DFT results

When a single gas-phase pair of neutral N and Bi atoms (lowest-lying state found, taken as positive with the positive pole at Bi) is calculated with scalar-relativistic r2SCAN, the dipole moment at a separation of 0.2 Å is 0.93 D, the dipole moment at a separation of 0.25 Å is -1.79 D, the dipole moment at a separation of 0.3 Å is 1.17 D, the dipole moment at a separation of 0.35 Å is 1.63 D, the dipole moment at a separation of 0.4 Å is 1.56 D and the dipole moment at a separation of 0.45 Å is 1.82 D.
When gaseous iPr (name: isopropyl radical) is calculated with ωB97M-V without VV10//ωB97X-D3(BJ), the μ_tot is 0.22 D.
When gaseous CF3COOH (name: trifluoroacetic acid) is calculated with ωB97M-V without VV10//ωB97X-D3(BJ), the μ_tot is 2.18 D and the mean static electronic polarizability volume α′ is 5.37 Å³.
We ran ωB97M-V without VV10//ωB97X-D3(BJ) on gaseous Mo(CO) (name: carbonylmolybdenum) and found that its μ_tot is 4.24 D.